When beta-tin nitride (-3% biaxial strain in the (0001) plane) is calculated with r²SCAN, the length of lattice vector a is 8.591 Å, the unit-cell parameter c is 3.505 Å, the mass density is 6.109 g cm⁻³, the nearest-neighbor distance averaged over all atoms is 2.010 Å, the shortest N–neighbor distance in the first coordination shell is 1.997 Å and the longest N–X distance (X = first-shell neighbor) is 2.043 Å. In experiments on unstrained Sn3N4 (γ, spinel, Fd-3m), the density is 7.42 g/cm³.